Computed values

crystal & space group & system & method & remark & ω_max(Γ) [cm^-1] \\
\hline
ZrTe2 & P-3m1 & - & r2SCAN+rVV10 & without LO-TO splitting & 216 \\
Ta6AuCu & Pm-3, No. 200 & - & EAM (force field) & without LO-TO splitting & 211 \\
fluorite-type PtAl2 & - & biaxial ε∥ = +2%, (001) plane & MEAM (force field) & without LO-TO splitting & 395 \\
LiCuCl2 & Pmn21, No. 31 & - & PBEsol & without LO-TO splitting & 372 \\